First-principles data

Crystal & Space group & Theory & Volumetric mass density [g/cm^3] & Cohesive energy per atom [eV atom⁻¹] & lab value \\
\hline
chalcopyrite CuGaSe2 & I-42d & r²SCAN+rVV10 & 5.62 & 3.70 & density 5.56 g/cm³ (chalcopyrite), cohesive energy 3.456 eV per atom (heat of atomization) \\